Calculated properties

TiN in Fm-3m, in compression along [111], other stresses relaxed by DFT (r2SCAN) → [11̄0] lateral strain at a longitudinal compressive strain of 12% 3.6 %, [11̄0] lateral strain at a longitudinal compressive strain of 14% 4.4 %, [11̄0] lateral strain at a longitudinal compressive strain of 16% 5.3 %, [11̄0] lateral strain at a longitudinal compressive strain of 18% 6.3 %, [11̄0] lateral strain at a longitudinal compressive strain of 19.3% 7.1 %, [11̄0] lateral strain at a longitudinal compressive strain of 20% 7.6 %